Q: What does r2SCAN meta-GGA give for a Zr-on-B substitution in cubic BAs (charge state +1, Zr relaxed off-center)?
A: The Zr–As distance for the 3 nearest As atoms among the neighbors of Zr and of its initial site is 2.43 angstrom, the Zr–As stretching force constant for the 3 nearest As atoms among the neighbors of Zr and of its initial site is 15.6 eV/Å², the Zr–B distance for the 3 nearest B atoms among the neighbors of Zr and of its initial site is 2.68 angstrom, the Zr–B stretching force constant for the 3 nearest B atoms among the neighbors of Zr and of its initial site is 1.7 eV/Å², the d(Zr–As) for the 4th closest As atom among the neighbours of Zr and of its initial site is 2.88 angstrom and the stretching constant k(Zr–As) for the 4th nearest As among atoms neighboring Zr or its starting site is 2.9 eV/Å².